Simulation summary

When Co10NiPtAl4 [No. 44] (uniaxially strained by -1.5% along [100]) is calculated with DFT (PBEsol), the magnetic moment per atom is 0.80 μ_B/atom.
We ran DFT (r2SCAN) on MnPd2Pt9 [No. 123] (in the MnCo2Pt9 lattice) (remark: doubtful) and found that its magnetic moment per atom is 0.37 μ_B/atom.